La₃GaSi₃ in Imm2, No. 44
functional: r²SCAN
elastic constant (C11): 141 GPa
elastic constant (C12): 55.0 GPa
elastic constant (C13): 33.2 GPa
elastic constant (C22): 114 GPa
elastic constant (C23): 44.4 GPa
elastic constant (C33): 153 GPa

C₇H₄O₂SZn in C2/c, No. 15
functional: r2SCAN+rVV10
bulk over shear modulus: 2.57
longitudinal sound speed: 2.84 km/s
transverse sound speed: 1.44 km/s
mean sound speed: 1.61 km/s
Debye temperature: 212 K
minimum lattice thermal conductivity: 0.62 W/(m K)

CoRuO₄ in P2₁/c, No. 14
functional: r2SCAN+U
nearest neighbours (Co–O): 1.90 Å
nearest neighbours (Ru–O): 1.91 Å

SrNi₁₀P₆ in Pnma, No. 62
functional: r²SCAN
reflectance (450 nm): 47 %
reflectance (550 nm): 54 %
reflectance (633 nm): 57 %
reflectance (650 nm): 58 %

ordered AgTe₀.₅SeS₀.₅ in Cc, No. 9
functional: HSE
calculated band gap: 1.29 eV

ScZr4Pd5 in P4/mmm
functional: r²SCAN
interband ε2 (3 eV): 5.2
interband ε2 (5 eV): 12

Mn₃Pd₂Au₃ in P6̄2m, No. 189
functional: r²SCAN
formation energy: -0.35 eV per atom

IrS₄ in P2₁/c, No. 14
functional: r2SCAN+rVV10
bulk modulus: 49 GPa